First-principles data

According to r²SCAN, the (010) surface of RuNiGe2 (Pmc21, orthorhombic) (12.3 Å thick film) has a density of states within about 0.2 eV of the Fermi level of 0.435 states/eV per atom. According to PBEsol, the (100) surface of rutile CrO2 (P42/mnm) (11.0 Å film) has a density of states within about 0.2 eV of the Fermi level of 0.350 states/eV per atom, a spin polarisation near the Fermi level of 99.80 % and a largest spin moment on one atom of 2.192 μB. At the PBEsol level, the (110) surface of Pt (4.2 Å thick film) shows a density of states within about 0.2 eV of the Fermi level of 2.686 states/eV per atom. At the LDA level, the (10-10) surface of YGaPb (P-62m, hexagonal) (19.9 Å thick film) shows a density of states within about 0.2 eV of the Fermi level of 0.585 states/eV per atom. According to optB88-vdW, a slab model of the (0001) surface of Zr3Al (approx. thickness 10 Å, Hf instead of the outermost Zr) has a density of states within about 0.2 eV of the Fermi level of 1.452 states/eV per atom. According to r2SCAN+SOC, the (10-10) surface of Hf2ZrC3 (P-3m1, trigonal) (5.7 Å thick film) has a density of states within about 0.2 eV of the Fermi level of 0.639 states/eV per atom. At the PBE level, the (10-10) surface of TiMoN2 (P-3m1, trigonal) (7.4 Å thick film) shows a density of states within about 0.2 eV of the Fermi level of 0.586 states/eV per atom. According to LDA, the (11-20) surface of WSiC2 (R3m) (9.3 Å film) has a density of states within about 0.2 eV of the Fermi level of 0.412 states/eV per atom. According to PBE, the (001) surface of Ta2NbGe3Si3 (C2) (6.7 Å film) has a density of states within about 0.2 eV of the Fermi level of 0.783 states/eV per atom. At the r²SCAN level, the (111) surface of Rh (10.9 Å thick film) shows a density of states within about 0.2 eV of the Fermi level of 1.473 states/eV per atom. At the PBE level, the (100) surface of Ta2AsP (Imm2, orthorhombic) (5.0 Å thick film) shows a density of states within about 0.2 eV of the Fermi level of 0.691 states/eV per atom. According to PBEsol, Ti (Fm-3m, cubic) has a density of states within about 0.2 eV of the Fermi level of 1.724 states/eV per atom and a mean Fermi velocity of 3.391 10⁵ m/s. According to PBE, CoFe (Amm2, orthorhombic) has a density of states within about 0.2 eV of the Fermi level of 0.877 states/eV per atom, a spin polarisation near the Fermi level of -62.55 % and a largest spin moment on one atom of 2.691 μB. Experimentally, CoFe (Pm-3m) has an ordered moment of 2.9 μB (for Fe). According to PBEsol, the (010) surface of NbSn2 (Fddd, orthorhombic) (4.9 Å thick film) has a density of states within about 0.2 eV of the Fermi level of 0.695 states/eV per atom. According to PBEsol, the (111) surface of Pt3Hg (Pm-3m, cubic) (9.3 Å thick film) has a density of states within about 0.2 eV of the Fermi level of 1.055 states/eV per atom. At the PBEsol level, the (001) surface of CoWP (Pnma, orthorhombic) (13.4 Å thick film) shows a density of states within about 0.2 eV of the Fermi level of 0.676 states/eV per atom. According to PBE+D3(BJ), a two-dimensional crystal of Mo2SeTe3 (Pm, monoclinic) (layer count 1) has a density of states within about 0.2 eV of the Fermi level of 0.320 states/eV per atom. According to r²SCAN, the (110) surface of NiSi2 (Fm-3m, cubic) (5.7 Å thick film) has a density of states within about 0.2 eV of the Fermi level of 0.414 states/eV per atom. According to PW91, the (010) surface of PtZnGa2Al2 (R3m, rhombohedral) (8.4 Å thick film) has a density of states within about 0.2 eV of the Fermi level of 0.474 states/eV per atom. According to PBEsol, the (100) surface of Na3Sn (I4/mmm, tetragonal) (9.6 Å thick film) has a density of states within about 0.2 eV of the Fermi level of 0.592 states/eV per atom. According to r2SCAN+rVV10, a two-dimensional crystal of ScInNb2S4Se4 (Cm, monoclinic) (2-layer slab) has a density of states within about 0.2 eV of the Fermi level of 0.118 states/eV per atom. At the r²SCAN level, B20 PtAl (P213, cubic) shows a density of states within about 0.2 eV of the Fermi level of 0.197 states/eV per atom. According to PBE, the (010) surface of CSi2 (C2/m) (8.1 Å film) has a density of states within about 0.2 eV of the Fermi level of 0.234 states/eV per atom. At the WC+SOC level, the (001) surface of In (I4/mmm, tetragonal) (13.6 Å thick film) shows a density of states within about 0.2 eV of the Fermi level of 0.445 states/eV per atom. At the PBE level, the (100) surface of SnSb (I-4m2, tetragonal) (14.9 Å thick film) shows a density of states within about 0.2 eV of the Fermi level of 0.526 states/eV per atom. According to PBE, the (001) surface of HfZr2N3 (I4/mmm, tetragonal) (6.9 Å thick film) has a density of states within about 0.2 eV of the Fermi level of 0.360 states/eV per atom. At the PBE level, SnSi (Pmma, orthorhombic) shows a density of states within about 0.2 eV of the Fermi level of 0.130 states/eV per atom. According to RPBE, a slab model of the (110) surface of MgAg2La (thickness ≈ 10 Å, indices referred to the ordered cell) has a density of states within about 0.2 eV of the Fermi level of 0.846 states/eV per atom. At the LDA level, the (0001) surface of Ru (6.4 Å thick film) shows a density of states within about 0.2 eV of the Fermi level of 0.889 states/eV per atom. At the LDA level, the (110) surface of Sn (Fm-3m, cubic) (6.8 Å thick film) shows a density of states within about 0.2 eV of the Fermi level of 0.410 states/eV per atom. At the AM05 level, the (101) surface of Zr2Si (I4/mcm, tetragonal) (4.1 Å thick film) shows a density of states within about 0.2 eV of the Fermi level of 1.044 states/eV per atom. According to PBEsol, the (001) surface of MoFe2B4 (Immm, orthorhombic) (12.5 Å thick film) has a density of states within about 0.2 eV of the Fermi level of 0.511 states/eV per atom, a spin polarisation near the Fermi level of -47.68 % and a largest spin moment on one atom of 1.619 μB.